Calculated properties

Task: estimate the DFT (r2SCAN) result for cubic Ru1 Si64 (P-43m, No. 215).
Answer: number of 4d electrons per ruthenium atom in filled states 7.6, ruthenium 4d band centre (filled states only, valence band top at zero) -2.67 eV, number of 3p electrons per silicon atom in filled states 2.8 and silicon 3p band centre (filled states only, valence band top at zero) -3.88 eV

Q: What does DFT (r2SCAN) give for orthorhombic ordered Ba0.5Ca0.5PtGa2 (Amm2, No. 38)?
A: The number of 5p electrons per barium atom in filled states is 5.9, the occupied Ba 5p band centre relative to E_F is -13.61 eV, the number of 5d electrons per platinum atom in filled states is 9.0, the occupied Pt 5d band centre relative to E_F is -3.73 eV, the number of 4s electrons per gallium atom in filled states is 1.3 and the occupied Ga 4s band centre relative to E_F is -6.33 eV.

Q: What does DFT (r2SCAN) give for Y4Pt2Ga5 (P2/m)?
A: The number of 4d electrons per yttrium atom in filled states is 2.0, the occupied Y 4d band centre relative to E_F is -2.58 eV, the number of 5d electrons per platinum atom in filled states is 9.0, the occupied Pt 5d band centre relative to E_F is -3.69 eV, the number of 4s electrons per gallium atom in filled states is 1.2 and the occupied Ga 4s band centre relative to E_F is -6.25 eV.

Task: estimate the DFT (r2SCAN) result for orthorhombic Fe1 Sc3 (Cmcm, No. 63).
Answer: number of 3d electrons per scandium atom in filled states 1.9, occupied Sc 3d band centre relative to E_F -1.24 eV, number of 3d electrons per iron atom in filled states 6.9 and occupied Fe 3d band centre relative to E_F -1.95 eV